{"formula": "a-InGaZnO4 (cooling rate 3 K/ps)", "case": "Zn atom (bonded to 4 O; 3.96 Å from the defect) at an O vacancy (charge +2; the missing O was bonded to 1 In, 1 Ga and 2 Zn; nearest metals Zn at 1.8 Å, Zn at 1.8 Å, Ga at 2.7 Å, In at 3.0 Å and Zn at 3.0 Å)", "xc": "LAK on r2SCAN geometries", "remark": "such values missed their lab check; a learned potential made the glass; includes a lasting rearrangement of the glass", "nuclear quadrupole coupling constant C_Q of ⁶⁷Zn [MHz]": 23.2}